Task: estimate the r2SCAN result for AgGa₁₁O₁₇ [Cmcm].
Answer: mean atomic volume 11.8 Å³/atom

Q: What does r2SCAN give for Sr₆Ge₂OS [P2₁/c]?
A: The mean atomic volume is 29.7 Å³/atom.

Task: estimate the HSE06 result for InGa₄Sb₅ [Cmc2₁].
Answer: mean atomic volume 30.1 Å³/atom

Task: estimate the r2SCAN result for UZrC2 [P4/mmm].
Answer: mean atomic volume 14.3 Å³/atom

Q: What does r2SCAN+rVV10 give for SrCaHf2O6 [Pmn21]?
A: The mean atomic volume is 13.1 Å³/atom.

Task: estimate the HSE06 result for Ni₆GeSe₂ [P6̄2m].
Answer: mean atomic volume 13.5 Å³/atom

Task: estimate the r2SCAN+rVV10 result for WO₂F₂ [P1̄].
Answer: mean atomic volume 13.5 Å³/atom

Task: estimate the r2SCAN result for Lu₁₅In₄NbN₂₀ [R3m].
Answer: mean atomic volume 12.9 Å³/atom

Task: estimate the r2SCAN result for Sc₈Ti₁₃C₁₉ [P3].
Answer: mean atomic volume 11.7 Å³/atom

Q: What does r2SCAN give for WNiB [P6̄2m]?
A: The mean atomic volume is 10.3 Å³/atom.

Task: estimate the r2SCAN result for MnFe6Ge6 [P6/mmm].
Answer: mean atomic volume 13.6 Å³/atom